Computed values

crystal & symmetry & case & theory & remark & result \\
\hline
gaseous Mg(NEtMe)2 & - & name: bis(ethylmethylamido)magnesium & G0W0@ωB97X-D3(BJ)//ωB97X-D3(BJ) & - & binding energy of occupied level 1, counted from the highest, with levels of like energy grouped 7.4 eV \\
gaseous CoF3 & - & name: cobalt trifluoride & binary-encounter-Bethe (BEB) theory on Hartree-Fock orbitals with an ωB97M-V threshold & not checked against measurements & σ_ion (total, electron impact, 15 eV) 0.0233 Å² \\
amorphous In-Ga-Zn-O (In:Ga:Zn = 2:3:1) & - & O atom (bonded to 1 In and 2 Ga; 3.46 Å from the defect) at interstitial H (charge -1; as a hydroxyl; nearest metals Ga at 2.5 Å, In at 2.6 Å, In at 2.7 Å, In at 3.0 Å and In at 3.2 Å) & DFT (r2SCAN) & not checked against measurements; a learned potential made the glass; it may ionize in a larger cell; metals trap two of the electrons, and in HSE06 such forms are almost never as stable as charge +1; without the cell's charged background, about 0.2 eV higher per unit of positive charge; with the core hole its sign may differ & O 1s binding energy shift without final-state effects, relative to the O average in the defect-free film 0.01 eV; change in the atom's initial-state O 1s binding energy on introducing the defect -0.06 eV \\
clean Si(001)-2×1, strained by −3.0% in its plane & - & reaction In (second layer) + Si (top layer) → In (top layer) + Si (second layer) (direct exchange between the top two layers; the two bonded atoms swap places directly, with no adatom or vacancy to help), 2.22 nm² cell & HSE06-D3(BJ)//r²SCAN+rVV10 & not checked against measurements; its electronic state is in doubt; the surface rearranged as it relaxed & ΔE_rxn -0.94 eV \\
amorphous In-Ga mixed oxide with a molar In-to-Ga ratio of 1:2 & - & O atom (bonded to 2 In and 2 Ga; 2.63 Å from the defect) at an O vacancy holding two H (charge +2; as one H on metal and a hydroxyl; the missing O was bonded to 3 Ga; nearest metals Ga at 1.8 Å, Ga at 2.3 Å, Ga at 2.7 Å, Ga at 3.0 Å and Ga at 3.0 Å) & LAK on r²SCAN geometries & such values missed their lab check; a learned potential made the glass & ¹⁷O quadrupole coupling C_Q (eQV_zz/h) -0.88 MHz \\
aqueous oxidation of the Si-H bond of Si-H at a corner of a ten-atom cage cut from silicon and capped with H, as on a (111) face (a cluster model of silicon) by H2O2 with F⁻ & - & nonconcerted oxidation, 3 additional explicit H₂O, 1 M preformed etchant complex & ωB97M-V/SMD//B3LYP-D4 & this method missed its lab check & electronic part (gas phase) of the Gibbs activation barrier at 25 °C 3.1 kJ mol⁻¹; solvation contribution to the Gibbs free energy of activation (implicit solvent, 25 °C) 87.9 kJ mol⁻¹; zero-point energy contribution to the Gibbs free energy of activation at 25 °C -10.3 kJ mol⁻¹; thermal enthalpy correction to ΔG‡ (excluding ZPE) at 25 °C 2.5 kJ mol⁻¹; −TΔS‡ at 25 °C 48.9 kJ mol⁻¹ \\
pre-reaction complex of the gas-phase ligand exchange TaH(CH3)2Cl2 + BH3 → TaH2(CH3)Cl2 + BH2CH3 & - & 2S+1 = 1 & ωB97X-D3(BJ) & - & S_rel (298 K, 1 bar, separated reactants as zero) -169.1 J/(mol K); d(Ta–B) of the additional bond between the reactants 2.26 angstrom; Mayer bond index of the additional Ta–B bond joining the two reactants 0.67; d(Ta–H) of the additional bond between the reactants 2.13 angstrom; Mayer bond index of the additional Ta–H bond joining the two reactants 0.26; d(H–B) of the additional bond between the reactants 1.26 angstrom \\
hydrogenated amorphous silicon carbonitride (SiCN:H) with 21% H (modelled as Si46N32C26H28) & - & reaction Si-C + H2 → Si-H + H-C of one molecule with one Si-C bond, at one 1.9 Å bond picked as typical, with the attacked Si bonded to 3 N and 1 C, and the leaving C to 1 H and 3 Si at angles of 87°, 123° and 136° to the bond & r²SCAN+rVV10 & barely checked against measurements; the glass is a bond-switching model; other bonds change too; this glass's gap and easiest reactions may be those of defects; probably about 0.2 eV too low, to judge by coupled cluster on molecules & ΔE‡ (relative to the separated gas molecule and glass) 2.95 eV; barrier to reaction from the molecule's energetically most favourable state beside the bond 2.81 eV \\
amorphous In-Ga-Zn-O (In:Ga:Zn = 1:2:1) & - & Zn atom (bonded to 4 O; 3.59 Å from the defect) at an O vacancy (charge +2; the missing O was bonded to 2 Ga and 1 Zn; nearest metals Ga at 2.5 Å, Zn at 2.7 Å, Ga at 2.7 Å, Ga at 2.9 Å and Ga at 3.1 Å) & LAK on r²SCAN geometries & such values missed their lab check; a learned potential made the glass & C_Q(⁶⁷Zn) -36.1 MHz \\
the reaction Ir(MeCp)(chd)* → Ir(cyclo[C(CH2)CHCHCHCH])(chd)* + H* on Ir(211) precovered with 7.7 NH per nm² & - & 1.82 nm² cell, chd: 1,3-cyclohexadiene & rev-vdW-DF2 & this method missed its lab check on clean surfaces' barriers; it binds differently on the clean surface & transition-state destabilization relative to the clean surface, both energies referenced to the gas (positive = less stable) 2.67 eV \\
the transition state of the gas-phase protolysis Ga(CH3)3 + CH3C(O)OH → Ga(CH3C(O)O)(CH3)2 + CH4 & - & singlet path & ωB97X-D3(BJ) & - & distance between the H and C atoms of the bond being made 1.43 angstrom; Mayer bond order of the incipient H···C bond 0.46 \\
Si–O bond cleavage in SiF3-OSiH3 (a cluster model of SiO2) by HF2⁻ in aqueous solution & - & 1 M etchant, 4 more waters treated explicitly, associative channel, distinct from the lowest-lying path found & r²SCAN-D4/SMD//B3LYP-D4 & this method missed its lab check & Gibbs energy of activation at 25 °C taken as the largest increase from the reactants or any preceding minimum 31.0 kJ mol⁻¹ \\
fluorinated α-Al2O3(0001), with 10.2 F per nm² & - & ligand transfer F* + Sn(acac)2 → acac* + SnF(acac), which hands acac to a top Al atom (originally bonded to 2 O and 2 F), 1.37 nm² cell & HSE06-D3(BJ)//r²SCAN+rVV10 & not checked against measurements; the starting site has a lower form & lowest bound-state energy found, referenced to the separated reactants -3.45 eV; reaction energy from the most strongly bound state found to the separated products 1.90 eV \\
diamond-cubic Ge & Fd-3m & Si on Ge's site next to Si on Ge's site, at the measured lattice, charge 0, D3d symmetry, local vibrational mode: the highest of 3, shared by the defect's Si and Si & DFT (r2SCAN) & - & harmonic vibrational frequency 447 1/cm; harmonic vibrational frequency (64-site supercell, single k-point) 455 1/cm; harmonic vibrational wavenumber with ³⁰Si substituted for ²⁸Si at both Si atoms of the defect 432 1/cm \\
gas-phase dissociative ionization e⁻ + CrO2(OH)(OiPr) → CrO(OH)(OiPr) + O⁺ + 2 e⁻ & - & - & B2GP-PLYP-D3(BJ)//ωB97X-D3(BJ) & not checked against measurements; the double hybrid and the other functionals disagree; spin-contaminated & 0 K thermochemical limit for the reaction 19.83 eV \\
monoclinic HfO2 & P21/c & Si on Hf's site next to W on Hf's site, net spin 2 μB at charge 0 and 1 μB at charge -1, in a metastable form at charge -1 & HISS & such values missed their lab check & structural relaxation energy of the q = 0 state from the atomic positions of the q = -1 state 1.10 eV; mean number of phonons emitted (Huang–Rhys factor) on relaxing in charge state 0 from the charge -1 geometry 36; effective phonon energy ħΩ in charge state 0, along the 0/-1 configuration coordinate 25 meV; structural relaxation energy of the q = -1 state from the atomic positions of the q = 0 state 0.90 eV; mean number of phonons emitted (Huang–Rhys factor) on relaxing in charge state -1 from the charge 0 geometry 30; effective phonon energy ħΩ in charge state -1, along the 0/-1 configuration coordinate 23 meV \\